Calculated properties

[r²SCAN] MoS₂ (dopant: Nb, doping density: 10^19.5/cm³, growth: 1100 °C at anion share 0.7): log₁₀ of the free-hole density n_h in cm⁻³ = 19.04, acceptor binding energy = 0.0980 eV, chemical potential excess over saturation = -0.844 eV